Simulation summary

Calculations on Ca2PtO4 in Cmmm (at 12 GPa) with DD-PBE0 yield a calculated smallest direct gap of 4.035 eV.
With DD-r2SCANH, we obtain for CsHTe in P21/m, No. 11 (at 1 GPa) a calculated smallest direct gap of 3.033 eV.
Calculations on SeO3 in P-421c, No. 114 (at 2 GPa) with DD-RSH-CAM yield a calculated smallest direct gap of 6.401 eV.
Calculations on Pb5MgSe3Te3 in P3m1, No. 156 with r2SCAN meta-GGA yield a calculated smallest direct gap of 1.016 eV.
With WC, we obtain for SrCdTi2N4 (strontium cadmium titanium nitride) in P4mm, No. 99 a calculated smallest direct gap of 0.536 eV.
Experiment gives unstrained CdTe (F-43m) a band gap of 1.47 eV (300 K). Calculations on sphalerite-type CdTe (+1.5% shear strain between [001] and [110]) with HSE06 hybrid DFT yield a calculated smallest direct gap of 1.465 eV, an energy relative to the unstrained cell of 0.513 meV/atom and a shear stress of 0.307 GPa.
Calculations on HgCd5S2Te4 in P3m1, No. 156 with HSE06 hybrid DFT yield a calculated smallest direct gap of 0.809 eV and a hole mass (harmonic mean over directions) of 0.239 m_e.
With r2SCAN meta-GGA, we obtain for PbBeZn2Se4 (lead beryllium zinc selenide) in P3m1, No. 156 a calculated smallest direct gap of 1.463 eV.
With HSE06 hybrid DFT, we obtain for YScCS in P63mc, No. 186 a calculated smallest direct gap of 1.187 eV.
Calculations on Be2SSe in I-42d, No. 122 (-1% biaxial strain in the (100) plane) with HSE06 hybrid DFT yield a calculated smallest direct gap of 3.586 eV, a hole mass (harmonic mean over directions) of 0.465 m_e, an energy relative to the unstrained cell of 1.711 meV/atom and a mean in-plane stress, positive in tension of -1.713 GPa.
Calculations on InAlTeSe2 in Cm, No. 8 with HSE06+D3(BJ) yield a calculated smallest direct gap of 1.036 eV and a hole mass (harmonic mean over directions) of 0.582 m_e.
Calculations on YTa3O9 in Pnma (on the lattice of LaTa3O9) with r2SCAN meta-GGA yield a calculated smallest direct gap of 3.203 eV.
With HSE06 hybrid DFT, we obtain for Ti3SnO8 in P2 a calculated smallest direct gap of 4.124 eV.
Calculations on Sc2InGa2N5 (scandium indium gallium nitride) in P-1, No. 2 with HSE06 hybrid DFT yield a calculated smallest direct gap of 3.052 eV.
With HSE06 hybrid DFT, we obtain for Ge5S3Te2 in Immm a calculated smallest direct gap of 0.159 eV.
With HSE06 hybrid DFT, we obtain for CsNaInBi in R3m a calculated smallest direct gap of 0.987 eV and a hole mass (harmonic mean over directions) of 0.359 m_e.
With evGW0@r2SCAN, we obtain for Ag2CaGeS2Se2 in Fmm2, No. 42 a calculated smallest direct gap of 2.364 eV.
With HSE06 hybrid DFT, we obtain for CdSb4Te7 in P-3m1 (on the lattice of MgSb4Te7) a calculated smallest direct gap of 0.504 eV.
With r2SCAN-L, we obtain for Pb7SnSe8 (lead tin selenide) in Fm-3m, No. 225 (+0.5% biaxial strain in the (001) plane) a calculated smallest direct gap of 0.307 eV.
Calculations on AuInGeSe2S2 in C2 (+1.6% uniaxial strain along [100], other dimensions held) with mTASK yield a calculated smallest direct gap of 1.846 eV.
Calculations on LiH3O2 in C2/m (+0.75% biaxial strain in the (001) plane) with r2SCANh yield a calculated smallest direct gap of 6.668 eV.
Calculations on InGaF6 (indium gallium fluoride) in R-3, No. 148 with r2SCAN meta-GGA yield a calculated smallest direct gap of 5.507 eV.
Calculations on Mg3Cd2HgSe6 (magnesium cadmium mercury selenide) in P3m1, No. 156 with HSE06 hybrid DFT yield a calculated smallest direct gap of 1.614 eV.
Calculations on CO2 in Cmce, No. 64 (at 1 GPa) with DFT-LDA yield a calculated smallest direct gap of 6.859 eV.